DFT results

## wurtzite BeO (space group P63mc), Y on Be's site
G₀W₀@r2SCAN + r2SCAN relaxation energies results
remark: less sure for a partly filled d or f shell; the host's gap may be too narrow; not converged with the cell's size; not checked against measurements
E(1-/0) - E_VBM: 9.18 eV

## ferroelectric orthorhombic hafnium(IV) oxide, complex formed by fluorine on the oxygen site and nitrogen on the oxygen site, ground-state structure at each charge state q
r²SCAN results
remark: its two charges lie on unlike sites or axes; not checked against measurements
E(0/1+) - E_VBM: 1.04 eV
pressure derivative of the (+1/0) level position above the valence-band maximum: -1 meV/GPa
∂(E_CBM − ε(+1/0))/∂P: 12 meV/GPa

## indium mononitride, interstitial hydrogen
HSE06 + a hydrogenic model with r2SCAN's band mass results
remark: an unsure finite-size correction; this method missed its lab check
E(0/1+) - E_VBM: 0.68 eV
E_CBM - E(0/1+): 0.00 eV

## Ru_i in amorphous In2O3, average of the lowest-energy sites of the cells
r²SCAN results
remark: not checked against measurements; a learned potential made the glass; charge or spin leaves the guest in some cells; inside a band
E(1-/0) - E_VBM: 2.67 eV

## tetragonal rutile tin(IV) oxide, cobalt on the tin site
HSE06 results
remark: less sure for a partly filled d or f shell; a charge may not be stable; the carriers may be the host's own; the host's gap may be too narrow; this method missed its lab check
E(0/3+) - E_VBM: 0.16 eV
E_CBM - E(0/3+): 2.70 eV

## interstitial O in amorphous In-Zn oxide (In:Zn = 1:1), at a site where it rests at charge 0 as a peroxide ion, with O bonded to In at 2.16 Å, In at 2.16 Å, and O bonded to Zn at 2.01 Å, In at 2.23 Å
r²SCAN results
remark: a learned potential made the glass; not checked against measurements, and a related check on crystals missed; one site in one model
E(2-/0) - E_VBM: 0.61 eV

## substitutional Te on the Se site in freestanding 1T-SnSe2 monolayer
r2SCAN+rVV10 results
remark: such values missed their lab check
E(0/2+) - E_VBM: -0.23 eV
E_CBM - E(0/2+): 1.34 eV
position of the +2/0 defect transition level relative to E_vac: -6.57 eV

## 3C-carborundum, interstitial nickel
HSE06 results
remark: a lower state may be missing; less sure for a partly filled d or f shell; this method missed its lab check
E(0/1+) - E_VBM: 0.66 eV
E_CBM - E(0/1+): 1.57 eV

## ferroelectric LiTaO3 (space group R3c), interstitial N
DD-RSH-CAM results
remark: a lower state may be missing; this method missed its lab check
E(2+/3+) - E_VBM: 2.95 eV
E_CBM - E(2+/3+): 3.67 eV
E(0/2+) - E_VBM: 3.46 eV
E_CBM - E(0/2+): 3.17 eV
E(1-/0) - E_VBM: 4.34 eV
E_CBM - E(1-/0): 2.28 eV

## monoclinic indium gallium zinc oxide (space group P2/m), complex formed by a gallium-on-zinc antisite and an oxygen vacancy, cation-ordered structure, O site coordinated by 3 In + 1 Zn, average distance 2.12 Å, total magnetic moment 1 μB for q = +2 and 0 μB for q = +1, metastable configuration for q = +1
r²SCAN results
remark: one charge is never the lowest (negative U); the pair isn't bound at some charges; this method missed its lab check
E(1+/2+) - E_VBM: 1.12 eV
E_CBM - E(1+/2+): 0.67 eV

## quartz (silicon(IV) oxide) (space group P3_221), interstitial silver, total spin moment of 1 μB in the 0 charge state and 0 μB in the -1 charge state, with a metastable structure in the -1 charge state
DD-r2SCAN results
remark: one charge is never the lowest (negative U)
E(1-/0) - E_VBM: 7.81 eV
E_CBM - E(1-/0): 2.77 eV

## MgO (space group Fm-3m), interstitial Pd
G₀W₀@r2SCAN + r2SCAN relaxation energies results
remark: a lower state may be missing; less sure for a partly filled d or f shell; an unsure finite-size correction; the host's gap may be too narrow; not converged with the cell's size; not checked against measurements
E(2+/3+) - E_VBM: 0.69 eV

## zinc monoxide, zinc vacancy, total magnetic moment 3 μB for q = +1 and 2 μB for q = 0
HSE06 results
E(0/1+) - E_VBM: 0.35 eV
E_CBM - E(0/1+): 2.20 eV

## Cu_i in amorphous MgSiO3, average of the lowest-energy sites of the cells
r²SCAN results
remark: not checked against measurements; a learned potential made the glass
E(1+/2+) - E_VBM: 0.34 eV
E(1-/1+) - E_VBM: 3.45 eV

## beta-trisilicon tetranitride (space group P6_3/m), osmium on the silicon site, total magnetic moment 0 μB for q = 0 and 1 μB for q = -1
DD-r2SCAN results
E(1-/0) - E_VBM: 3.93 eV
E_CBM - E(1-/0): 3.02 eV

## Te-substitutional Ge in freestanding ML 2H-MoTe2
HSE06 results
remark: the defect holds the carrier little better than the perfect sheet does; such values missed their lab check
E(2-/1-) - E_VBM: 1.85 eV
E_CBM - E(2-/1-): -0.28 eV
position of the -1/-2 defect transition level relative to E_vac: -3.36 eV

## orthorhombic hafnium zirconate (space group Cmmm), phosphorus on the oxygen site, site 4g, first coordination shell of 1 Hf and 2 Zr, d_avg = 2.10 Å
G₀W₀@r2SCAN + r2SCAN relaxation energies results
remark: an unsure finite-size correction; the host's gap may be too narrow; not converged with the cell's size; not checked against measurements
E(3+/5+) - E_VBM: 3.19 eV

## adsorbed Sb atom (Sb_ad) on free-standing monolayer 1T-ZrSe2
dielectric-dependent range-separated hybrid r2SCAN results
remark: such values missed their lab check
E(1+/2+) - E_VBM: 0.56 eV
E_CBM - E(1+/2+): 1.26 eV
position of the +2/+1 defect transition level relative to E_vac: -5.94 eV
E(0/1+) - E_VBM: 1.18 eV
E_CBM - E(0/1+): 0.64 eV
position of the +1/0 defect transition level relative to E_vac: -5.32 eV

## Mo-substitutional Al in freestanding ML 2H-MoSe2
r2SCAN+rVV10 results
remark: such values missed their lab check
E(0/1+) - E_VBM: -0.16 eV
E_CBM - E(0/1+): 1.73 eV
position of the +1/0 defect transition level relative to E_vac: -5.74 eV
E(1-/0) - E_VBM: 0.94 eV
E_CBM - E(1-/0): 0.63 eV
position of the 0/-1 defect transition level relative to E_vac: -4.64 eV

## P on Se's site in free-standing monolayer PdSe2 (pentagonal)
r2SCAN+rVV10 results
remark: such values missed their lab check
E(0/1+) - E_VBM: -0.07 eV
E_CBM - E(0/1+): 1.68 eV
position of the +1/0 defect transition level relative to E_vac: -5.68 eV
E(1-/0) - E_VBM: 1.24 eV
E_CBM - E(1-/0): 0.37 eV
position of the 0/-1 defect transition level relative to E_vac: -4.37 eV

## cubic diindium trioxide, osmium on the indium site, ground-state structure at each charge state q
r²SCAN results
remark: its two charges lie on unlike sites or axes; not checked against measurements
E(2+/3+) - E_VBM: 0.10 eV
pressure derivative of the (+3/+2) level position above the valence-band maximum: -23 meV/GPa
∂(E_CBM − ε(+3/+2))/∂P: 56 meV/GPa

## diamond (carbon), complex formed by a substitutional boron atom and a substitutional magnesium atom, ground-state structure at each charge state q
HSE06 results
E(0/1+) - E_VBM: 1.32 eV
pressure derivative of the (+1/0) level position above the valence-band maximum: 1 meV/GPa
∂(E_CBM − ε(+1/0))/∂P: 4 meV/GPa

## tetragonal barium metatitanate, chromium on the titanium site
r2SCAN with HSE06 band edges results
remark: the perfect host is probably unstable at 0 K; less sure for a partly filled d or f shell; the host's gap is unsure; this method missed its lab check
E(1+/2+) - E_VBM: 1.20 eV
E_CBM - E(1+/2+): 2.10 eV

## gallium mononitride, interstitial arsenic
r2SCAN with HSE06 band edges results
remark: a lower state may be missing; the host's gap may be too narrow
E(0/1+) - E_VBM: 1.85 eV
E_CBM - E(0/1+): 1.36 eV
E(1-/0) - E_VBM: 2.79 eV
E_CBM - E(1-/0): 0.42 eV